First-principles data

Si dangling bond (backed by one Ge, one O and one Si) with added F near the interface of SiO2 on Si0.5Ge0.5(001) strained to Si, 0.7 Å into the Si0.5Ge0.5 from interface 2 | r²SCAN (remark: one site in one model; shallow levels aren't counted; a lower structure may be missing) | stable charge state across the Si0.5Ge0.5 band gap 0.00 e